Ba2TeSe5 in Cm, no. 8, at 300 K by r2SCAN+rVV10 → lattice thermal conductivity κ_L of an individual 100 nm crystallite along the a axis 0.60 W m⁻¹ K⁻¹, phonon thermal conductivity in the b direction inside one 100 nm grain 0.75 W m⁻¹ K⁻¹, lattice thermal conductivity along the c axis within a single 100 nm grain 0.69 W m⁻¹ K⁻¹
BeCN2 in Cm, no. 8 by r²SCAN → NLO coefficient d_powder 11.1 pm/V, max. d_SHG (all polarizations parallel) 18.6 pm/V, Miller's delta 0.379 pm/V
K2C2O4 (potassium ethanedioate) in Pbam, no. 55 by r²SCAN → K-projected mean phonon frequency 128 cm-1, C-projected mean phonon frequency 944 cm-1, O-projected mean phonon frequency 470 cm-1
MgZn3(CO3)4 in R-3, no. 148 by r²SCAN → root-mean-square displacement of Mg along one axis at 298 K 0.076 Å, root-mean-square displacement of Zn along one axis at 298 K 0.080 Å, root-mean-square displacement of C along one axis at 298 K 0.070 Å, root-mean-square displacement of O along one axis at 298 K 0.082 Å